crystal, space group, functional, result
Ni2PtSi, Pmm2, PET-OMat-S (machine-learned potential), shear modulus (Hill average) 35.94 GPa; Young's modulus (Hill average) 102.0 GPa; highest zone-centre vibration of the computed cell 307.2 cm⁻¹; Poisson's ratio (Hill average) 0.419; longitudinal speed of sound in a polycrystal 4.719 km/s; transverse speed of sound in a polycrystal 1.762 km/s
ordered GeTe0.5S1.5, "C2, no. 5", PET-MAD-S 1.6+D3(BJ) (machine-learned potential), shear modulus (Hill average) 14.59 GPa; Young's modulus (Hill average) 36.45 GPa; highest zone-centre vibration of the computed cell 379.0 cm⁻¹; Poisson's ratio (Hill average) 0.249; longitudinal speed of sound in a polycrystal 3.348 km/s; transverse speed of sound in a polycrystal 1.934 km/s
ZnHg2STe2, "P3m1, no. 156", Stillinger-Weber (force field), shear modulus (Hill average) 14.76 GPa; Young's modulus (Hill average) 40.50 GPa; elastic constant C11 66.86 GPa; elastic constant C12 42.14 GPa; elastic constant C13 42.97 GPa; elastic constant C33 89.31 GPa
ZrTiNbN3, "P3m1, no. 156", PET-OMAD-S (machine-learned potential), shear modulus (Hill average) 130.9 GPa; Young's modulus (Hill average) 337.2 GPa; elastic constant C11 422.9 GPa; elastic constant C12 149.3 GPa; elastic constant C13 216.3 GPa; elastic constant C33 371.7 GPa